DFT results

lithium strontium palladium hydride (LiSr2PdH6) in P4/mmm, No. 123 was studied in r2SCAN meta-GGA, where its density equals 4.39 g/cm3, its signed distance to the hull of all other phases (positive above) equals 8 meV atom⁻¹, its E_coh equals 2.91 eV/atom and its D(EF) equals 0.05 per eV per atom.

half-Heusler TiRuSb was studied in r²SCAN+rVV10, where its density equals 7.89 g/cm3, its E_coh equals 5.33 eV/atom and its D(EF) equals 1.004 per eV per atom.

TlGaBi in P63/mmc was studied in r2SCAN meta-GGA, where its density equals 9.76 g/cm3, its E_coh equals 2.30 eV/atom and its D(EF) equals 0.419 per eV per atom.

barium palladium telluride (Ba2PdTe) in R-3m, No. 166 was studied in r²SCAN+rVV10, where its density equals 5.50 g/cm3, its signed distance to the hull of all other phases (positive above) equals 131 meV atom⁻¹ and its E_coh equals 4.06 eV/atom.

cesium potassium oxide (CsKO) in F-43m, No. 216 was studied in r2SCAN meta-GGA, where its density equals 3.98 g/cm3, its signed distance to the hull of all other phases (positive above) equals 74 meV atom⁻¹ and its E_coh equals 2.52 eV/atom.

Within r²SCAN+rVV10, rubidium gold bromide (RbAuBr4) in P21/c, No. 14 is found to have a density of 5.11 g/cm3, a signed distance to the hull of all other phases (positive above) of -26 meV atom⁻¹ and an E_coh of 2.62 eV/atom. As measured, RbAuBr4 (phase not stated) has a density of 4.92 g/cm³ (pycnometry).

Within r2SCAN meta-GGA, magnesium indium chloride (MgInCl3) in Pm-3m, No. 221 is found to have a density of 3.31 g/cm3, a signed distance to the hull of all other phases (positive above) of 27 meV atom⁻¹ and an E_coh of 3.27 eV/atom.

Within r²SCAN+rVV10, La4N2S3 in Pnnm is found to have a density of 5.38 g/cm3, a signed distance to the hull of all other phases (positive above) of -43 meV atom⁻¹ and an E_coh of 6.21 eV/atom.

Within r2SCAN meta-GGA, rhombohedral PbZrO3 in R3c, No. 161 is found to have a density of 7.89 g/cm3, a signed distance to the hull of all other phases (positive above) of 33 meV atom⁻¹ and an E_coh of 6.12 eV/atom. When PbZrO3 (Pbam) is measured, the density is 8.3 g/cm³.

Within r²SCAN+rVV10, strontium aluminum oxide (SrAl4O7) in C2/c, No. 15 is found to have a density of 3.28 g/cm3, a signed distance to the hull of all other phases (positive above) of 30 meV atom⁻¹ and an E_coh of 6.42 eV/atom. Experimentally, SrAl4O7 (β, orthorhombic, Cmme) has a density of 4.84 g/cm³ (single crystal, X-ray density, phase prepared at high pressure).

Within r2SCAN meta-GGA, LiHS in Ama2, No. 40 is found to have a density of 1.41 g/cm3, a signed distance to the hull of all other phases (positive above) of -29 meV atom⁻¹ and an E_coh of 3.16 eV/atom. Measurements on LiHS (P42/mmc) find a density of 1.38 g/cm³.

iron rhodium oxide (FeRhO3) in R-3, No. 148 was studied in r²SCAN+U, where its density equals 6.57 g/cm3 and its signed distance to the hull of all other phases (positive above) equals 45 meV atom⁻¹.

Ac2MgZrO6 in P21/m was studied in r2SCAN meta-GGA, where its density equals 7.90 g/cm3, its signed distance to the hull of all other phases (positive above) equals 26 meV atom⁻¹ and its E_coh equals 6.72 eV/atom.

Zr2Te4O11Cl2 in P-1 was studied in r²SCAN+rVV10, where its density equals 4.89 g/cm3, its signed distance to the hull of all other phases (positive above) equals -20 meV atom⁻¹ and its E_coh equals 4.91 eV/atom.

Within r²SCAN+rVV10, AlGePo in R-3m, No. 166 is found to have a density of 5.77 g/cm3, a signed distance to the hull of all other phases (positive above) of -13 meV atom⁻¹ and an E_coh of 3.58 eV/atom.

Within DFT-LDA, scandium chromium carbide (ScCrC2) in P63/mmc, No. 194 is found to have a density of 5.13 g/cm3 and a D(EF) of 0.44 per eV per atom.